Simulation summary

ordered RhGa0.5Al0.5 (space group #123) was studied in r²SCAN, where its average QTAIM charge of Rh equals -1.35 e, its average QTAIM charge of Ga equals 0.64 e and its average QTAIM charge of Al equals 2.07 e.
Within r²SCAN+rVV10, Bi3Sr10Sb3 (space group #189) is found to have an average QTAIM charge of Sr of 1.30 e, an average QTAIM charge of Bi of -2.04 e and an average QTAIM charge of Sb of -2.09 e.
Within r²SCAN, SnLa2O2S3 (space group #62) is found to have an average QTAIM charge of La of 2.09 e, an average QTAIM charge of Sn of 1.60 e, an average QTAIM charge of O of -1.34 e and an average QTAIM charge of S of -1.03 e.
Ti8CN2 (space group #12) was studied in r²SCAN, where its average QTAIM charge of Ti equals 0.81 e, its average QTAIM charge of C equals -2.45 e and its average QTAIM charge of N equals -2.00 e.
Within r²SCAN+rVV10, PbRbPSe4 (space group #11) is found to have an average QTAIM charge of Rb of 0.82 e, an average QTAIM charge of Pb of 1.04 e, an average QTAIM charge of P of 0.55 e and an average QTAIM charge of Se of -0.60 e.
Within r²SCAN, RuNiY2 (space group #225) is found to have an average QTAIM charge of Y of 1.51 e, an average QTAIM charge of Ni of -1.15 e and an average QTAIM charge of Ru of -1.87 e.
Within r²SCAN, PdAu5Zn8 (space group I-4) is found to have an average QTAIM charge of Pd of -0.53 e, an average QTAIM charge of Au of -0.74 e and an average QTAIM charge of Zn of 0.53 e.
Bi3AlBa3 (space group #64) was studied in r²SCAN+rVV10, where its average QTAIM charge of Ba equals 1.29 e, its average QTAIM charge of Al equals 1.22 e and its average QTAIM charge of Bi equals -1.70 e.
Within r²SCAN, Sn2Al3AuY3 (space group #189) is found to have an average QTAIM charge of Y of 1.57 e, an average QTAIM charge of Au of -2.89 e, an average QTAIM charge of Al of 0.68 e and an average QTAIM charge of Sn of -1.94 e.
MgRhCuGa (space group F-43m) was studied in r²SCAN, where its average QTAIM charge of Mg equals 1.60 e, its average QTAIM charge of Rh equals -1.37 e, its average QTAIM charge of Cu equals -0.39 e and its average QTAIM charge of Ga equals 0.16 e.
Within r²SCAN, Fr3AmP2O8 (space group #164) is found to have an average QTAIM charge of Fr of 0.89 e, an average QTAIM charge of Am of 2.23 e, an average QTAIM charge of P of 3.85 e and an average QTAIM charge of O of -1.57 e.
Within r²SCAN, Zn5Pd4Ir (space group #123) is found to have an average QTAIM charge of Ir of -0.73 e, an average QTAIM charge of Pd of -0.46 e and an average QTAIM charge of Zn of 0.51 e.